HSE run on orthorhombic NbMoPt4 (space group #47) finished: Debye temperature ΘD from the average sound velocity = 382.3 K
HSE run on monoclinic AlB3N4 (space group #8), +0.8% uniaxial deformation along [100] finished: computed smallest direct gap = 4.405 eV